Simulation summary

| crystal | symmetry | functional | conduction-band effective mass [m0] |
|---|---|---|---|
| cubic H6LaNaRu | F-43m, No. 216 | EV93 | 0.98 |
| monoclinic CaO6SrTeZn | Cm, No. 8 | DFT (PBEsol) | 0.42 |